Simulation summary

A surface O atom (bonded to Hf, and to Sn of the adsorbate; accepting an H bond from O; level with the adsorbate-free surface's top heavy atom) beside the adsorbed product of the step O-Sn(NMe2)3* + H2O → O-Sn(NMe2)2(OH)* + HNMe2 (earlier: Sn(NMe2)4 binds at O-H and loses NMe2 as HNMe2) on hydroxylated (-111) surface of monoclinic HfO2 with 2.3 terminal and 2.3 bridging OH groups per nm² (coverage 0.76 per nm²) was studied in r2SCAN ΔSCF on r2SCAN+rVV10 geometries (remark: its lab check passed, but had no case like this; the product may have lower forms), where its E_B(O 1s) (adsorbate-free surface E_vac = 0, calibrated to one experimental line) equals 534.92 eV, its O 1s BE shift from the substrate signal equals -0.29 eV, its O 1s core-level shift excluding final-state screening, relative to the same line of the substrate equals -0.34 eV and its O 1s final-state shift vs. the substrate line equals 0.05 eV.